With HSE06, we obtain for Nb on Ti's site in Ba3Ti2O7 (space group Fmm2) (remark: further charges may be stable) a transition level above valence band (+1/0) of 3.52 eV and a transition level below conduction band (+1/0) of 0.35 eV.
Calculations on Li on Sr's site in Ba2SrTeO6 (space group R-3) with r²SCAN with HSE06 band edges yield a transition level above valence band (0/-1) of 1.05 eV and a transition level below conduction band (0/-1) of 4.23 eV.
With r2SCAN, we obtain for Zn_Ga–Ti_Ga in monoclinic Ga2O3 a transition level above valence band (+2/+1) of -0.35 eV, a transition level above valence band (+1/0) of 0.00 eV and a transition level above valence band (0/-1) of 3.50 eV.
Calculations on a substitutional samarium impurity at the silver site in AuAg3Se2 (space group I4132) with DD-RSH-CAM (remark: further charges may be stable; 4f levels left out) yield a transition level above valence band (+2/+1) of 0.91 eV, a transition level below conduction band (+2/+1) of 0.03 eV, a transition level above valence band (+1/0) of 0.94 eV and a transition level below conduction band (+1/0) of 0.00 eV.